{"compound": "gallium nitride", "system": "B_Ga-B_Ga complex, charge +1, spin 1/2, about C1 symmetry, nucleus: Ga with 4 N at 1.93 to 1.99 Å, 4.36 Å from the atom with the most spin", "method": "PBEsol on HSE06 geometries", "remark": "the isotropic part lacks core polarization", "isotropic hf interaction constant a of ⁶⁹Ga [MHz]": 37.0, "Ga-69 dipolar hyperfine constant A_dip (A∥ = A_iso + 2A_dip) [MHz]": 9.61}